Computed values

rock-salt ScS in Fm-3m, Cu substituting for Sc, 1 in 16 by PBEsol (remark: doubtful) -> substitution energy 2.85 eV
GaPt2Fe in I4/mmm, neutral Pt vacancy defect (Vac_{Pt}), 32-atom cell by r²SCAN -> mean outward shift of the defect site's first shell of neighbours -0.041 Å, largest shift of a host atom 0.150 Å
Pd5Pt (100) surface in C2/m, 6.7 Å film by r²SCAN -> mean distance to the nearest neighbour 2.733 Å, distance between the film's outermost nuclei 4.627 Å, shortest distance between two atoms 2.697 Å
ZnPt2Y in P4/mmm, neutral Zn vacancy defect (Vac_{Zn}), 32-atom cell, from the pure elements by HSE06 (remark: doubtful: it includes the strain energy of another functional's geometry) -> formation energy 0.98 eV
Ga3Ba (10-11) surface in P63/mmc, 14.5 Å film by WC -> density of states within about 0.2 eV of the Fermi level 0.624 states/eV per atom
L12 SnNi3, Ni-site Ag (Ag_{Ni}), 1 in 24 by HISS -> density of states within about 0.4 eV of the Fermi level 0.279 states/eV per atom
RhNi5Cu6 in P2/m, Fe substituting for Ni (next to 8 Cu and 4 Ni), 1 in 10 by MACE-MPA-0 (machine-learned potential) -> substitution energy 0.02 eV
Co2Pt2Cu in Imm2, (110) surface, 4.3 Å film by PBEsol -> work function 5.34 eV
IrRh2Co4 in C2/m by PBEsol -> volume 12.0 Å³ per atom
AuLiS2 (100) surface in C2/m, 16.8 Å film by r²SCAN -> electron affinity 5.59 eV
VAu2BaSe4 (010) surface in I222, 7.8 Å film by PBEsol -> surface energy 0.14 J/m²
ScCoNiGe2 in I-4m2, (100) surface, 7.6 Å film by PBEsol -> magnetic moment 0.00 μB per atom
IrFeV6 in Pm-3, Fe-site Al (Al_{Fe}), 1 in 4 by r²SCAN+rVV10 -> density of states within about 0.4 eV of the Fermi level 0.784 states/eV per atom
InMg2NaSe4 (100) surface in I-42m, 12.5 Å film by r²SCAN+D3(BJ) -> ionization energy 5.75 eV
Al2InNAs2 (11-20) surface in P3m1, 3.9 Å film by TASK -> electron affinity 2.70 eV
La2Si2O7 in P1, Cl substituting for O (site 11 of 14), 1 in 28 by MS-PBEl -> net spin moment of the cell 1 μB, largest spin moment on one atom 0.328 μB
fluorite-type nickel disilicide (311) surface, 9.8 Å film by optPBE-vdW (remark: doubtful: it includes the strain energy of another functional's geometry) -> surface energy 1.23 J/m²
BaSrTi2O6 (BST 50/50) in R3m by rigid-ion Morse (force field) (remark: doubtful) -> bulk modulus 165 GPa
Pd2Ca2Ge (100) surface in C2/c, 9.4 Å film by rev-vdW-DF2 (remark: doubtful: it includes the strain energy of another functional's geometry) -> surface energy 1.00 J/m²
BaSrRu2O6 in I-42m, Nb substituting for Ru, 1 in 6 by r²SCAN -> substitution energy -6.71 eV
rhombohedral double perovskite TaBiBa2O6, Ba-site Y (Y_{Ba}), 1 in 6 by HSE06 (remark: doubtful: it includes the strain energy of another functional's geometry) -> substitution energy 0.35 eV
AgCu3Au4Sn4 in C2/m, (010) surface, 19.6 Å film by HISS -> work function 4.73 eV
Pd2B in Pnnm, Pd-site Cd (Cd_{Pd}), 1 in 16 by r²SCAN -> density of states within about 0.4 eV of the Fermi level 0.236 states/eV per atom
SnPb2Se2Te in P-3m1, Te-site I (I_{Te}), 1 in 4 by mBEEF -> substitution energy 0.36 eV